DFT results

We ran HSE06 on r2SCAN geometries on a Ga atom (bonded to 4 O; 1.99 Å from the defect) at an O vacancy holding one H (charge +1; as H on metal; the missing O was bonded to 3 Ga; nearest metals Ga at 1.7 Å, Ga at 1.9 Å, Ga at 2.0 Å, Zn at 3.5 Å and Zn at 3.5 Å) in amorphous indium gallium zinc oxide with an atomic ratio of In:Ga:Zn = 1:3:2 (remark: such values missed their lab check; a learned potential made the glass) and found that its nuclear quadrupole coupling constant C_Q of ⁷¹Ga is 28.9 MHz.
We ran HSE06 on r2SCAN geometries on a Ga atom (bonded to 5 O; to 6 O without the defect; 2.49 Å from the defect) at an O vacancy (charge +2; the missing O was bonded to 1 In and 2 Ga; nearest metals Ga at 2.0 Å, In at 2.4 Å, Ga at 2.5 Å, Ga at 3.4 Å and Ga at 3.7 Å) in amorphous InGaO_x (In/Ga = 1/5) (remark: such values missed their lab check; a learned potential made the glass; the structure isn't a minimum in HSE06; includes a lasting rearrangement of the glass) and found that its nuclear quadrupole coupling constant C_Q of ⁷¹Ga is 25.2 MHz.
When a Ga atom (bonded to 4 O; 2.85 Å from the defect) at an O vacancy holding one H (charge +1; as H on metal; the missing O was bonded to 2 In and 1 Ga; nearest metals In at 1.8 Å, In at 2.0 Å, Ga at 2.8 Å, In at 3.6 Å and Ga at 3.7 Å) in amorphous In-Ga oxide (In:Ga = 1:1) is calculated with LAK on r2SCAN geometries (remark: such values missed their lab check; a learned potential made the glass; includes a lasting rearrangement of the glass), the nuclear quadrupole coupling constant C_Q of ⁷¹Ga is -18.6 MHz.
When a Ga atom (bonded to 4 O at 1.83 to 1.90 Å) in am-InGaZnO4 (defect-free quenched configuration #7) is calculated with r2SCAN with semicore states (remark: such values missed their lab check; a learned potential made the glass), the nuclear quadrupole coupling constant C_Q of ⁷¹Ga is -15.9 MHz.
When a Ga atom (bonded to 4 O; 3.90 Å from the defect) at an O vacancy (charge 0; the missing O was bonded to 4 Ga; nearest metals Ga at 1.5 Å, Ga at 1.8 Å, Ga at 2.3 Å, Ga at 2.3 Å and Ga at 3.4 Å) in am-Ga2O3 is calculated with r2SCAN (remark: such values missed their lab check; a learned potential made the glass), the nuclear quadrupole coupling constant C_Q of ⁷¹Ga is -19.1 MHz and the η_Q is 0.19.
When a Ga atom (bonded to 6 O; 3.69 Å from the defect) at interstitial H (charge +1; as a hydroxyl; nearest metals Ga at 2.3 Å, Zn at 2.5 Å, Ga at 2.5 Å, Ga at 2.5 Å and Zn at 2.8 Å) in amorphous indium gallium zinc oxide with an atomic ratio of In:Ga:Zn = 1:4:1 is calculated with LAK on r2SCAN geometries (remark: such values missed their lab check; a learned potential made the glass), the nuclear quadrupole coupling constant C_Q of ⁷¹Ga is 11.5 MHz.
We ran HSE06 on r2SCAN geometries on a Ga atom (bonded to 5 O at 1.82 to 2.07 Å) in amorphous In-Ga-Zn oxide (In:Ga:Zn = 2:2:1) (defect-free, quenched sample 7) (remark: such values missed their lab check; a learned potential made the glass) and found that its nuclear quadrupole coupling constant C_Q of ⁷¹Ga is -17.0 MHz.
When a Ga atom (bonded to 4 O; 3.12 Å from the defect) at an O vacancy (charge +2; the missing O was bonded to 1 Ga and 2 Zn; nearest metals Zn at 2.5 Å, Zn at 2.5 Å, Ga at 2.9 Å, Ga at 3.1 Å and Ga at 3.4 Å) in amorphous GaZnO_x (Ga/Zn = 1/2) is calculated with r2SCAN (remark: such values missed their lab check; a learned potential made the glass; includes a lasting rearrangement of the glass), the nuclear quadrupole coupling constant C_Q of ⁷¹Ga is 24.5 MHz and the η_Q is 0.69.
When a Ga atom (bonded to 4 O; to 5 O without the defect; 3.05 Å from the defect) at an O vacancy (charge +2; the missing O was bonded to 2 In and 1 Zn; nearest metals In at 2.1 Å, In at 2.4 Å, Zn at 2.7 Å, Ga at 3.1 Å and Zn at 3.4 Å) in amorphous indium gallium zinc oxide with an atomic ratio of In:Ga:Zn = 2:1:2 is calculated with HSE06 on r2SCAN geometries (remark: such values missed their lab check; a learned potential made the glass), the nuclear quadrupole coupling constant C_Q of ⁷¹Ga is 13.4 MHz.
When a Ga atom (bonded to 4 O; 3.77 Å from the defect) at interstitial H (charge +1; as a hydroxyl; nearest metals Zn at 2.4 Å, Ga at 2.6 Å, Ga at 2.6 Å, Zn at 2.8 Å and Zn at 2.8 Å) in amorphous GaZnO_x (Ga/Zn = 5/1) is calculated with r2SCAN (remark: such values missed their lab check; a learned potential made the glass), the nuclear quadrupole coupling constant C_Q of ⁷¹Ga is 26.0 MHz and the η_Q is 0.44.
When a Ga atom (bonded to 4 O at 1.84 to 1.88 Å) in amorphous In-Ga-Zn oxide (In:Ga:Zn = 1:1:2) (defect-free, quenched sample 6) is calculated with r2SCAN (remark: such values missed their lab check; a learned potential made the glass; the sign means little, as η is near 1), the nuclear quadrupole coupling constant C_Q of ⁷¹Ga is -10.6 MHz and the η_Q is 1.
We ran HSE06 on r2SCAN geometries on a Ga atom (bonded to 4 O; 3.52 Å from the defect) at an O vacancy holding two H (charge 0; as two H on metals; the missing O was bonded to 1 Ga and 3 Zn; nearest metals Zn at 2.0 Å, Zn at 2.1 Å, Ga at 2.6 Å, Zn at 2.8 Å and Zn at 3.3 Å) in amorphous indium gallium zinc oxide with an atomic ratio of In:Ga:Zn = 1:3:6 (remark: such values missed their lab check; a learned potential made the glass) and found that its nuclear quadrupole coupling constant C_Q of ⁷¹Ga is -14.2 MHz.
When a Ga atom (bonded to 4 O; 2.77 Å from the defect) at an O vacancy holding two H (charge 0; as two H on metals; the missing O was bonded to 1 In and 2 Ga; nearest metals Ga at 1.9 Å, Ga at 2.0 Å, In at 2.3 Å, In at 3.2 Å and Ga at 3.2 Å) in amorphous In-Ga oxide (In:Ga = 3:1) is calculated with LAK on r2SCAN geometries (remark: such values missed their lab check; a learned potential made the glass), the nuclear quadrupole coupling constant C_Q of ⁷¹Ga is 20.6 MHz.
We ran r2SCAN on a Ga atom (bonded to 5 O; 2.51 Å from the defect) at interstitial H (charge -1; as a hydroxyl; nearest metals Ga at 2.5 Å, Ga at 2.6 Å, Zn at 2.6 Å, In at 2.8 Å and Ga at 2.8 Å) in amorphous indium gallium zinc oxide with an atomic ratio of In:Ga:Zn = 1:2:1 (remark: such values missed their lab check; a learned potential made the glass; it may ionize in a larger cell; metals trap two of the electrons, and in HSE06 such forms are almost never as stable as charge +1) and found that its nuclear quadrupole coupling constant C_Q of ⁷¹Ga is 19.0 MHz and its η_Q is 0.11.
We ran LAK on r2SCAN geometries on a Ga atom (bonded to 4 O; 3.89 Å from the defect) at an O vacancy holding one H (charge +1; as H on metal; the missing O was bonded to 4 In; nearest metals In at 2.0 Å, In at 2.3 Å, In at 2.5 Å, In at 2.7 Å and In at 3.6 Å) in amorphous indium gallium zinc oxide with an atomic ratio of In:Ga:Zn = 2:1:1 (remark: such values missed their lab check; a learned potential made the glass) and found that its nuclear quadrupole coupling constant C_Q of ⁷¹Ga is 21.0 MHz.
When a Ga atom (bonded to 5 O; 3.79 Å from the defect) at an O vacancy holding two H (charge 0; as two H on metals; the missing O was bonded to 4 Ga; nearest metals Ga at 1.6 Å, Ga at 2.1 Å, Ga at 2.3 Å, Ga at 2.3 Å and Ga at 3.2 Å) in amorphous InGaO_x (In/Ga = 1/2) is calculated with HSE06 on r2SCAN geometries (remark: such values missed their lab check; a learned potential made the glass), the nuclear quadrupole coupling constant C_Q of ⁷¹Ga is -15.0 MHz.
When a Ga atom (bonded to 5 O at 1.84 to 2.12 Å) in amorphous indium gallium zinc oxide with an atomic ratio of In:Ga:Zn = 5:1:6 (defect-free quenched configuration #1) is calculated with HSE06 on r2SCAN geometries (remark: such values missed their lab check; a learned potential made the glass), the nuclear quadrupole coupling constant C_Q of ⁷¹Ga is -23.4 MHz.
When a Ga atom (bonded to 4 O; 3.88 Å from the defect) at interstitial H (charge +1; as a hydroxyl; nearest metals Zn at 2.3 Å, Zn at 2.4 Å, Zn at 2.8 Å, In at 2.9 Å and Zn at 2.9 Å) in amorphous indium gallium zinc oxide with an atomic ratio of In:Ga:Zn = 4:2:3 is calculated with r2SCAN (remark: such values missed their lab check; a learned potential made the glass; the sign means little, as η is near 1), the nuclear quadrupole coupling constant C_Q of ⁷¹Ga is -10.2 MHz and the η_Q is 0.99.
We ran LAK on r2SCAN geometries on a Ga atom (bonded to 4 O; 3.60 Å from the defect) at interstitial H (charge -1; as H on metal; nearest metals Zn at 1.8 Å, In at 1.9 Å, In at 2.8 Å, Zn at 3.1 Å and Ga at 3.3 Å) in amorphous In-Ga-Zn oxide (In:Ga:Zn = 3:1:2) (remark: such values missed their lab check; a learned potential made the glass; usually not the lowest form at this charge; the sign means little, as η is near 1) and found that its nuclear quadrupole coupling constant C_Q of ⁷¹Ga is 14.5 MHz.
When a Ga atom (bonded to 4 O at 1.81 to 1.87 Å) (the lower in coupling of 2 such) in amorphous In-Ga-Zn oxide (In:Ga:Zn = 1:1:4) (defect-free, quenched sample 3) is calculated with LAK on r2SCAN geometries (remark: such values missed their lab check; a learned potential made the glass), the nuclear quadrupole coupling constant C_Q of ⁷¹Ga is -10.9 MHz.
We ran HSE06 on r2SCAN geometries on a Ga atom (bonded to 5 O; 3.93 Å from the defect) at an O vacancy (charge +2; the missing O was bonded to 3 In and 1 Ga; nearest metals In at 2.2 Å, Ga at 2.2 Å, In at 2.4 Å, In at 2.7 Å and Zn at 3.0 Å) in amorphous In-Ga-Zn oxide (In:Ga:Zn = 4:1:1) (remark: such values missed their lab check; a learned potential made the glass; includes a lasting rearrangement of the glass) and found that its nuclear quadrupole coupling constant C_Q of ⁷¹Ga is 14.2 MHz.
When a Ga atom (bonded to 4 O at 1.80 to 1.88 Å) in amorphous GaZnO_x (Ga/Zn = 2/1) (defect-free quenched configuration #1) is calculated with r2SCAN with semicore states (remark: such values missed their lab check; a learned potential made the glass), the nuclear quadrupole coupling constant C_Q of ⁷¹Ga is 16.7 MHz.